Q: What does DFT (r2SCAN) give for alpha-Na2PtO3 (space group C2/c)?
A: The K0 is 110 GPa.

Q: What does DFT (r2SCAN) give for orthorhombic ZnRh3Mg2Y3 (space group #38)?
A: The K0 is 92 GPa.

Task: estimate the r2SCAN+rVV10 result for orthorhombic technetium tribromide (space group #59).
Answer: K0 18 GPa

Q: What does DFT (r2SCAN) give for tetragonal Sn2PtRuNb2 (space group #122)?
A: The K0 is 173 GPa.

Q: What does r2SCAN+rVV10 give for monoclinic iodine dioxide (space group #14)?
A: The K0 is 31 GPa.

Q: What does DFT (r2SCAN) give for orthorhombic VNbS2 (space group #62)?
A: The K0 is 90 GPa.

Q: What does DFT (r2SCAN) give for orthorhombic Co3Cs2S4 (space group #72)?
A: The K0 is 34 GPa.

Task: estimate the DFT (r2SCAN) result for orthorhombic PdNi5B2 (space group #71).
Answer: K0 218 GPa

Q: What does DFT (r2SCAN) give for rhombohedral SnAu8Ca3 (space group #160)?
A: The K0 is 91 GPa.

Q: What does DFT (r2SCAN) give for rhombohedral InRhNi2Sc4 (space group #166)?
A: The K0 is 107 GPa.

Q: What does DFT (r2SCAN) give for Pt2Mo-type VNi2 (space group Immm)?
A: The K0 is 235 GPa.

Task: estimate the DFT (r2SCAN) result for cubic SnRh2Ca (space group #225).
Answer: K0 131 GPa